Calculated properties

* HfMoN6Ti4 [P4/mmm]: DFT (r2SCAN) formation energy -1.6 eV per atom